Simulation summary

At the HISS level, a regular Si-Si bond with added 2 F near the interface of SiO2 on Si(001) (model 2) (1.9 Å into the Si from interface 1) (remark: one site in one model; one charge is only metastable; the same calculation in HSE06 missed its lab check) shows an energy of the +2/0 charge transition level above the valence-band maximum of silicon of -0.96 eV. At the scalar-relativistic r2SCAN level, the Y–Sn pair (neutral atoms, isolated) (lowest electronic state found, positive if the Sn end is positive) shows an electric dipole moment at an internuclear distance of 1.3 Å of -6.67 D, an electric dipole moment at an internuclear distance of 1.4 Å of -6.40 D, an electric dipole moment at an internuclear distance of 1.5 Å of -2.70 D, an electric dipole moment at an internuclear distance of 1.6 Å of -2.58 D, an electric dipole moment at an internuclear distance of 1.8 Å of -2.21 D and an electric dipole moment at an internuclear distance of 2 Å of -2.80 D. According to r2SCAN+rVV10//rev-vdW-DF2, the reaction Mo(CH2CHCH2)Cp(CO)2* → Mo(cyclo[CCHCHCHCH])(CH2CHCH2)(CO)2* + H* on Mo(110) precovered with 11.4 H per nm² (1.75 nm² cell) (remark: the same calculation in rev-vdW-DF2 missed its lab check on clean surfaces' barriers; an adsorbed state may be short-lived) has a forward barrier Ea,fwd, referenced to the adsorbed reactant of 1.93 eV. According to a collision-limit estimate on PBE0-D3(BJ), the gas-phase reaction GeCl2(PMe3) → GeCl2 + PMe3 (remark: not checked against measurements) has an upper-bound log10 k(p→∞) at 200 °C, with k in s⁻¹ of 4.8, an upper-bound log10 k(p→∞) at 300 °C, with k in s⁻¹ of 7.1 and an upper-bound log10 k(p→∞) at 400 °C, with k in s⁻¹ of 8.7. At the rev-vdW-DF2//r2SCAN+rVV10 level, the reaction MoF6 → MoF4* + F* + F* (in which further bonds part too) on bare W(110) (1.13 nm² cell) (remark: not checked against measurements; other bonds change too) shows a reaction energy before product desorption, relative to the separated reactants, with the surface annealed of -4.99 eV. According to LDA, Sc-doped zinc-blende AlN (41.7% of cations replaced) (stress-free, one quasi-random Al28Sc20N48 cell) (remark: not checked against measurements) has an E − Ewz of 119.2 meV per formula unit. At the LAK + Boltzmann transport with a constant mean free path level, NaTl-type LiGa (r2SCAN structure) (remark: the same calculation in r2SCAN missed its lab check; may not be converged) shows an ordinary RH at 295 K (low-field limit, negative if electron-like) of 7.99 ×10⁻¹⁰ m³/C. According to r2SCAN+rVV10, P42/nmc HfO2 containing 12.5 cation% Gd, 6.25 cation% Ti and compensating vacancies on 3.12% of O sites (stress-free, one quasi-random Hf26Gd4Ti2O62 cell) (remark: not checked against measurements; the tetragonal cell is distorted, and is tetragonal only on average; nearer to cubic than to tetragonal) has an ε∞ (mean) of 4.75. According to transition-state theory on r2SCAN+rVV10, hydridodimethylaluminium adsorbed on methylated amorphous SiO2 (a model of SiOCH), with 2.8 Si-CH3 and 1.4 OH per nm² (1.45 nm² cell) (remark: not checked against measurements; one patch of a glass that a learned potential made; the slab may have a lower form) has an Arrhenius Ea for molecular desorption at 250 °C of 1.02 eV, a log10 of the prefactor of molecular desorption in s⁻¹ at 250 °C of 17.7, a common logarithm of k_des in s⁻¹ for the molecularly adsorbed species leaving intact at 150 °C of 5.5, a common logarithm of k_des in s⁻¹ for the molecularly adsorbed species leaving intact at 250 °C of 7.9, a common logarithm of k_des in s⁻¹ for the molecularly adsorbed species leaving intact at 350 °C of 9.4 and a common logarithm of k_des in s⁻¹ for the molecularly adsorbed species leaving intact at 450 °C of 10.5. According to r2SCAN, an In atom (bonded to 5 O at 2.07 to 2.26 Å) in amorphous InGaZnO4 with a low mass density of 5.24 g cm⁻³ (defect-free, quenched sample 6) (remark: such values missed their lab check, which had only other elements; a learned potential made the glass) has a ¹¹⁵In NMR quadrupolar coupling parameter C_Q of 93 MHz and a η (EFG) of 0.29. According to r2SCAN, La2PI2 in P-3m1, no. 164 (r2SCAN structure) (remark: without dispersion, so weakly bound layers or chains may lie too far apart) has a ρ₀λ product along a (constant mean free path approximation) of 25.6 ×10⁻¹⁶ Ω m², a ρλ along the c axis at constant λ of 2040 ×10⁻¹⁶ Ω m² and a ρλ product (constant mean free path, from the direction-averaged conductivity) of 38.1 ×10⁻¹⁶ Ω m². At the optB88-vdW//rev-vdW-DF2 level, SiClF3 adsorbed on Mo/Si-terminated tetragonal MoSi2(110) (remark: the same calculation in rev-vdW-DF2 missed its lab check on binding energies) shows a ΔG of adsorption at 200 °C and a pressure of 10 Pa, harmonic adsorbate model of 0.66 eV, a ΔG of adsorption at 300 °C and a pressure of 10 Pa, harmonic adsorbate model of 0.89 eV and a ΔG of adsorption at 400 °C and a pressure of 10 Pa, harmonic adsorbate model of 1.12 eV. According to transition-state theory on r2SCAN+rVV10, the reaction MoCl5 → MoCl4* + Cl* at a full inhibitor layer of ethanol (bound by EtOH + OH* → C2H5O* + H2O; 4.7 per nm²), less one molecule per cell, on amorphous Ta2O5 film surface with an areal OH density of 4.7/nm² (1.27 nm² cell, gas at 10 Pa) (remark: not checked against measurements; from a constrained structure, not a true saddle; one patch of a glass that a learned potential made; other bonds change too; the product can fall back, so it assumes a further step that takes 1 s; the slab has a lower form; with estimated vibrations) has a log10(net TOF / s⁻¹) at 250 °C, without competing reactions of -11.9, a log10(net TOF / s⁻¹) at 400 °C, without competing reactions of -12.2 and a log10(net TOF / s⁻¹) at 550 °C, without competing reactions of -12.3. According to HSE06, P_{Si} in zircon-type HfSiO4 (charge 0, spin 1/2, about C2 symmetry, nucleus: O with 1 P at 1.68 Å and 2 Hf at 2.12 to 2.17 Å, 1.68 Å from the atom with the most spin, mean of 2 alike) (remark: this charge is never the stable one) has a net p-electron spin within the atom's projector augmented-wave sphere of 0.124 electrons. At the r2SCAN+rVV10 level, h-BN-like AlN constrained to flat layers with 8.33% cation-site B forming continuous columns along [0001] (stress-free, Al44B4N48 cell) shows an Al effective coordination number of 4.5, an average bond length lav of Al of 1.929 Å, a B effective coordination number of 3.2, an average bond length lav of B of 1.630 Å, a N effective coordination number of 4.1 and an average bond length lav of N of 1.890 Å. According to LAK on r2SCAN geometries, an O atom (neighbours Ga at 1.92 Å (which has 5 O), In at 2.02 Å (5 O), In at 2.03 Å (6 O); 3.75 Å from the defect) at an O vacancy (charge 0; the missing O was bonded to 2 In, 1 Ga and 1 Zn; nearest metals Zn at 1.4 Å, In at 2.3 Å, In at 2.4 Å, Ga at 2.4 Å and Zn at 3.5 Å) in amorphous In-Ga-Zn oxide (In:Ga:Zn = 2:1:1) (remark: such values missed their lab check; a learned potential made the glass; it may ionize in a larger cell) has a C_Q(¹⁷O) of 4.37 MHz and a η (EFG) of 0.56.